Calculations on MgCdZn$_2$S$_4$ (P3m1, #156) with PBE+D3(BJ)+U yield a volume of 21 Å³/atom.

With DFT-PBEsol, we obtain for B20 cobalt monogermanide (P2$_1$3, #198) a volume of 12 Å³/atom.